Calculated properties

With DFT-r2SCAN, we obtain for the (11-20) surface plane of LaAuO [R-3m, #166] (4.1-Å-thick slab) an ionization potential of 4.07 eV. Calculations on As_Se (q = 0) in AsSeCl [C2/m, #12] (supercell of 36 atoms) with HSE06+D3(BJ) (remark: doubtful: a missing or small moment may come from starting with too little spin, or none) yield a calculated widest gap near the Fermi level of 1.320 eV and a calculated gap between filled and empty levels of 0.000 eV. With HSE12, we obtain for the (11-20) surface plane of Zr4SiC2P [P-6m2, #187] (6.7-Å-thick slab) a work function of 2.99 eV. Calculations on Ni substituting for Ti in B11 TiAu [P4/nmm] (1 in 16) with r2SCAN+rVV10 yield a substitution energy of 1.56 eV. With r2SCAN+rVV10, we obtain for V_Si (q = 0) (4-fold site) in SnGe2Si3N8 [Imm2, #44] (28-atom supercell, referenced to the pure elements) (remark: doubtful: it includes the strain energy of another functional's geometry) a defect formation energy of 8.52 eV. With rev-vdW-DF2, we obtain for the (111) surface of L12 TiAl3 [Pm-3m] (11.4 Å film) a calculated band gap of 0.00 eV. Experiment gives bulk TiAl3 (phase not stated) a band gap of 0 eV (metallic, no gap). With DFT-PBEsol, we obtain for AgLiCdSiS4 [I-4, #82] an energy of formation of -0.73 eV per atom. Calculations on Ga_Al (next to 8 Al and 6 Mo) in Mo4Al3 [I4/mmm, #139] (sublattice concentration 1/15) with vdW-DF3-opt1 yield a density of states within about 0.4 eV of the Fermi level of 0.545 states/eV per atom.